unsupported (001) nanosheet comprising 6 cationic layers of orthorhombic Pca21-ZrO2, polar axis ∥ c, HCl coverage of 1 per 27 Å² cell on each face, face signs from as-cut P / HSE06 on r2SCAN+rVV10 geometries (remark: not checked against measurements; the film left that phase as it relaxed, and what it became depends on the search; sensitive to the arrangement of H; the k-mesh can miss a band edge) / ionization potential (IP) on the positive-polarization side 7.88 eV / IP on the negative side of the polarization 8.16 eV / depth of the conduction band minimum below the vacuum level of the positive polar face 2.89 eV / electron affinity (EA) on the face with negative polarisation charge 3.17 eV / calculated energy gap (counting any surface states) 4.99 eV
freestanding (111)-oriented monoclinic HfO2 (P21/c) thin film with a thickness of 6 cation layers, unpassivated / r2SCAN+rVV10 (remark: not checked against measurements; the k-mesh can miss a band edge) / energy from the valence band maximum to the vacuum level (average of both surfaces) 7.18 eV / mean of the top- and bottom-surface EAs 2.70 eV / calculated energy gap (counting any surface states) 4.48 eV
a free-standing (001) film of 2 cation layers cut from monoclinic (P21/c) Hf0.5Zr0.5O2, Hf and Zr in alternate planes, with 2 H2O taken up on each face per 27 Å² cell / one-shot HSE06 on r2SCAN+rVV10 orbitals and geometries (remark: not checked against measurements; sensitive to the arrangement of H; the k-mesh can miss a band edge) / ionisation energy I measured to the upper of the slab's two vacuum levels 7.35 eV / ionisation energy on the lower-vacuum-level side 7.10 eV / electron affinity E_ea of the termination with the higher vacuum energy 1.56 eV / electron affinity χ at the face with the lower vacuum level 1.32 eV / calculated energy gap (counting any surface states) 5.78 eV
freestanding (100)-oriented film of rocksalt GaN (Fm-3m, 8 cation layers thick), unpassivated / r2SCAN+rVV10 (remark: the same calculation in HSE06 missed its lab check; the k-mesh can miss a band edge) / mean bulk-based ionization potential (IP) of the top and bottom surfaces 4.88 eV